Calculated properties

NdGeSi (space group Imma) by r2SCAN → width of the hyperbolic range of photon energy 0.00 eV, chroma C* 4, lightness L* 81, redness a* 1, yellowness b* 4, least plasma energy over polarisations 4.01 eV
V2WMo (space group Fm-3m) by r2SCAN → width of the hyperbolic range of photon energy 0.00 eV, chroma C* 1, lightness L* 80.7, redness a* -1, yellowness b* 1, least plasma energy over polarisations 7.75 eV